HSE06 gives W incorporated on the Zr sublattice (WZr) in ZrY3O (R-3m, no. 166) (1 in every 7 substituted) a N(E) within ~0.4 eV of E_F of 0.974 states/eV per atom.
r2SCAN gives Au substituting for Cu (next to 4 Ag, 4 Ni and 4 Sn) in Ni3Ag7Cu2Sn4 (Pm) (1 in 4) a N(E) within ~0.4 eV of E_F of 0.374 states/eV per atom.
optPBE-vdW predicts that Mg incorporated on the Mn sublattice (MgMn) in Pd5MnS (P4/mmm, no. 123) (1 in every 4 substituted) has a N(E) within ~0.4 eV of E_F of 0.444 states/eV per atom, a spin polarisation of the electronic states near the Fermi level of 12.02 %, a total spin magnetic moment of the cell of 14.57 μ_B and a largest local magnetic moment (spin contribution) of 4.063 μ_B.
PBEsol gives the (11-20) facet of AlZnSrBa (R3m, no. 160) (film 6.7 angstroms in thickness) an E_surf of 0.61 J/m^2.
HSE06 predicts that Zr4Ni8AlGaSb2 (C2/m) has a N(E) within ~0.4 eV of E_F of 0.390 states/eV per atom and an E_mix (ref. Zr2Ni4GaSb and Zr2Ni4AlSb, both P-3m1) of -0.454 meV per atom.
HSE06 predicts that P incorporated on the O sublattice (PO) (site 1 of 2) in HfY2MgO6 (R3, no. 146) (1 in every 24 substituted) has an a of 5.587 Å, a unit-cell parameter c of 14.62 Å and a change in average atomic volume of 3.883 %.
PBEsol predicts that Cl incorporated on the Te sublattice (ClTe) in Sc3As2Te (P63/mmc, no. 194) (1 in every 8 substituted) has a ΔE_sub of -0.08 eV.
r2SCAN+rVV10+SOC predicts that Pt10MoTa5 (Immm, no. 71) (remark: doubtful: it includes the strain energy of another functional's geometry) has an E_f of -0.61 eV atom⁻¹.
SG4 gives a (110)-oriented film of PdY5Te4 (approximately 13 Å thick, indexed in the ordered unit cell, with Se on the outermost Te sites) a workfunction of 2.99 eV.
r2SCAN gives Na incorporated on the Ca sublattice (NaCa) in Ga2CaO4 (Fd-3m, no. 227) (1 in every 4 substituted) a total spin magnetic moment of the cell of 1 μ_B and a largest local magnetic moment (spin contribution) of 0.210 μ_B.
PBEsol predicts that Al substituting for Pt (site 1 of 5) in NbMnPt14 (P4/mmm) (1 in 28) has a ΔE_sub of -2.71 eV.
r2SCAN predicts that HfCuZn (P31m) has an a of 6.747 Å and a unit-cell parameter c of 3.563 Å.
LDA gives the (110) facet of Al8Ti (I4/mmm, no. 139) (film 12.2 angstroms in thickness) a N(E) within ~0.2 eV of E_F of 0.564 states/eV per atom.
r2SCAN predicts that ordered Ta7W0.5Mo0.5 (P4/mmm, no. 123) has an a of 6.568 Å and a unit-cell parameter c of 6.574 Å.
PET-MAD-S 1.6 (machine-learned potential) gives a neutral Cd-on-Hg antisite (CdHg) (site 2 of 2) in Zn3Hg2Cd2Te7 (Cm, no. 8) (42-atom supercell, elemental reference states) an E_f of -0.75 eV.
r2SCAN+rVV10 gives P substituting for Ge in α-quartz GeO2 (P3121) (1 in 9) a ΔE_sub of 0.29 eV.
r2SCAN+D3(BJ)-ATM gives a neutral Sb vacancy defect (VSb) (next to 3 Al and 1 Ga) in AlGa2Sb3 (P63mc, no. 186) (36-atom supercell, elemental reference states) an E_f of 3.80 eV.
optB88-vdW gives the (100) facet of GaZnSr (Imm2, no. 44) (film 9.2 angstroms in thickness) a N(E) within ~0.2 eV of E_F of 0.559 states/eV per atom.
vdW-DF-C09 gives In4AuAg5Sb4 (P-1, no. 2) (remark: doubtful: the cells may differ in a second way, such as a distortion that only some of them made, so their differences needn't come from the stated change) a N(E) within ~0.4 eV of E_F of 0.347 states/eV per atom.
r2SCAN gives the (100) facet of Ga2PtZr2 (P4/mbm, no. 127) (film 13.0 angstroms in thickness) a mean NN distance of 2.633 Å, a slab thickness between the outermost nuclei of 12.09 Å and a shortest interatomic distance d_min of 2.502 Å.
PBEsol gives the (110) facet of PtRhGe (F-43m, no. 216) (film 8.1 angstroms in thickness) a N(E) within ~0.2 eV of E_F of 0.506 states/eV per atom.
HSE06 gives Ta2NbMo3 (P4/mmm) (remark: doubtful: it includes the strain energy of another functional's geometry) an E_f of -0.18 eV atom⁻¹.
EAM (force field) predicts that Ag4Au (R-3m, no. 166) has a C44 of 26.40 GPa, a ν_VRH of 0.369, a longitudinal sound velocity v_l (polycrystalline) of 3.512 km/s, a polycrystalline transverse sound velocity of 1.600 km/s and a θ_D from elastic constants of 208.9 K.
LDA gives Mg2AgGaSe4 (I-42m) a volume of 24.4 Å³ per atom.